Crystal & System & Theory & Remark & Periodicity along the metal-oxygen chain axis [angstrom] & Periodicity along the halogen-bridged axis [angstrom] & Distance between the top and bottom atomic planes [angstrom] & Metal dimerization, long minus short metal-metal distance across the halogen bridges [angstrom] & σ^2D along the metal–oxygen chain axis (positive if tensile) [N/m] & 2D stress component along the axis of the halogen bridges, tensile positive [N/m] \\
\hline
an NbOI2-type monolayer of NbOBr2 & at -1% biaxial strain, relaxed from a polar start & DFT (LDA) & not checked against measurements; it has no polar well & 3.776 & 6.834 & 4.16 & 0.923 & -2.49 & -0.68 \\